DFT results

We ran r2SCAN+D3(BJ) on a neutral Te-on-S antisite (site 2 of 2) in Mo2S2SeTe (space group P3m1) (24-atom cell) and found that its mean outward shift of the defect site's first shell of neighbours is 0.079 Å and its largest shift of a host atom is 0.084 Å.